DFT results

Formula; Symmetry; System; Theory; Remark; Result
FeCo₂Ni; Pmmm, no. 47; -; PET-OMat-S (machine-learned potential); -; lowest zone-center optical phonon frequency (negative if imaginary) 120.0 cm^-1
WSeTe; P-6m2, no. 187; -; DFT-LDA; -; lowest zone-center optical phonon frequency (negative if imaginary) 25.54 cm^-1
Cd₂PI; P3m1, no. 156; biaxially strained by -2.4% in the (0001) plane, cell otherwise fixed; rev-vdW-DF2; -; lowest zone-center optical phonon frequency (negative if imaginary) 24.73 cm^-1
CuAu-ordered In₀.₅Ga₀.₅P; P-4m2, no. 115; -; GGA-PBE; -; lowest zone-center optical phonon frequency (negative if imaginary) 80.00 cm^-1
PtS (platinous sulfide); P4₂/mmc, no. 131; +5.4% shear deformation between [110] and [001]; r2SCAN meta-GGA; -; lowest zone-center optical phonon frequency (negative if imaginary) 107.4 cm^-1
Au2ClBr; P4/mmm; -; PET-OMAD-S (machine-learned potential); -; lowest zone-center optical phonon frequency (negative if imaginary) -105.2 cm^-1
MgZnO2; R-3m; -; GGA-PBEsol; -; "lowest zone-center optical phonon frequency (negative if imaginary) 164.7 cm^-1; ⟨ε∞⟩ 4.030"
PbSiC₂; P3m1, no. 156; ε_biax = -1.5% in the (10-10) plane; r2SCAN+rVV10; -; lowest zone-center optical phonon frequency (negative if imaginary) 139.0 cm^-1
TlCu7O4; C2/m; -; GGA-PBEsol; -; lowest zone-center optical phonon frequency (negative if imaginary) 31.86 cm^-1
ZrTa2IrCo8; Cm; -; PET-OMat-S (machine-learned potential); -; lowest zone-center optical phonon frequency (negative if imaginary) 88.87 cm^-1
ordered HgSe₀.₄Te₀.₆; I-4m2, no. 119; -; AM05+U; -; lowest zone-center optical phonon frequency (negative if imaginary) 19.19 cm^-1
pyrite-type platinum diantimonide; Pa-3, no. 205; -; GGA-PBE; -; lowest zone-center optical phonon frequency (negative if imaginary) 72.27 cm^-1
GaB₂N₃; Imm2, no. 44; ε_biax = +1.6% in the (001) plane; GGA-PBEsol; -; "lowest zone-center optical phonon frequency (negative if imaginary) 281.0 cm^-1; ⟨ε∞⟩ 5.259; static refractive index n(0) averaged over directions 2.293"
LaScAl₂O₆; P4/mmm, no. 123; -; MACE-MPA-0 (machine-learned potential); -; lowest zone-center optical phonon frequency (negative if imaginary) -257.7 cm^-1
ordered Ba₀.₅Sr₀.₅ZrO₃; Amm2, no. 38; -; GGA-PBEsol; -; "lowest zone-center optical phonon frequency (negative if imaginary) -29.88 cm^-1; ⟨ε∞⟩ 4.782; static refractive index n(0) averaged over directions 2.187"
orthorhombic ruthenium diboride; -; ε_biax = +2.4% in the (001) plane; r2SCAN meta-GGA; -; lowest zone-center optical phonon frequency (negative if imaginary) 127.9 cm^-1
HfZr₂NbO₈; P-4m2, no. 115; -; MACE-MPA-0 (machine-learned potential); -; lowest zone-center optical phonon frequency (negative if imaginary) -70.96 cm^-1
NiAl2; P-3m1; -0.8% uniaxial strain along [0001]; GGA-PBEsol; -; lowest zone-center optical phonon frequency (negative if imaginary) 175.2 cm^-1
LiZnP (lithium zinc phosphide); F-43m, no. 216; -; MACE-MPA-0 (machine-learned potential); -; lowest zone-center optical phonon frequency (negative if imaginary) 221.4 cm^-1
ZrTe2; P-3m1; +3% biaxial strain in the (0001) plane; PBE+D3(BJ); -; lowest zone-center optical phonon frequency (negative if imaginary) 100.7 cm^-1
Cs₂CuAlBr₆; Fm-3m, no. 225; -; r2SCAN meta-GGA; -; lowest zone-center optical phonon frequency (negative if imaginary) -38.71 cm^-1
In₆As₅Sb; Pm, no. 6; -; GGA-PBE; -; lowest zone-center optical phonon frequency (negative if imaginary) 33.94 cm^-1
ordered Pt₂Ge₁.₅Si₁.₅; Pm, no. 6; -; SevenNet-0 (machine-learned potential); -; lowest zone-center optical phonon frequency (negative if imaginary) 31.09 cm^-1
FePt₂Pd; P4/mmm, no. 123; -; GGA-PBEsol; not the ground state; lowest zone-center optical phonon frequency (negative if imaginary) 104.6 cm^-1
antiperovskite Ca₃SnO; -; +6.75% shear deformation between [001] and [110]; r2SCAN meta-GGA; -; lowest zone-center optical phonon frequency (negative if imaginary) 93.26 cm^-1
wurtzite AlN; P63mc; on the lattice of GaN; PET-MAD-S 1.6 (machine-learned potential); -; lowest zone-center optical phonon frequency (negative if imaginary) 245.1 cm^-1
Zr₅SnN₆; C2/m, no. 12; -; PET-OMat-S (machine-learned potential); -; lowest zone-center optical phonon frequency (negative if imaginary) 86.81 cm^-1
Zr₄Nb₂CN₅; P-3m1, no. 164; -; MACE-MPA-0 (machine-learned potential); -; lowest zone-center optical phonon frequency (negative if imaginary) 82.54 cm^-1
tetragonal barium metatitanate; -; ε_biax = -3% in the (100) plane; GGA-PBEsol; -; lowest zone-center optical phonon frequency (negative if imaginary) -236.2 cm^-1
MgGeN₂ (magnesium germanium nitride); R-3m, no. 166; ε_biax = -2% in the (0001) plane; vdW-DF-C09; -; lowest zone-center optical phonon frequency (negative if imaginary) 233.8 cm^-1
ordered GeTe₀.₅Se₀.₅; Pmc2₁, no. 26; ε_biax = +1.2% in the (001) plane; rVV10; -; lowest zone-center optical phonon frequency (negative if imaginary) 17.52 cm^-1
SnSi₅; P3m1, no. 156; ε_biax = +1% in the (0001) plane; GFN1-xTB (tight binding); -; lowest zone-center optical phonon frequency (negative if imaginary) 52.40 cm^-1